hydrogen-passivated (2×1) reconstruction of the germanium (001) surface, outside the reaction site, reaction BCl3(g) → BCl2* + Cl* (dissociative adsorption; BCl2 goes to the Ge atom and Cl to the Sn atom) at the two atoms of one dimer (bare Ge and bare Sn), A = 2.56 nm² per surface cell by r2SCAN+rVV10 => length of the new B-Ge bond in the product 2.04 Å, length of the new Cl-Sn bond in the product 2.37 Å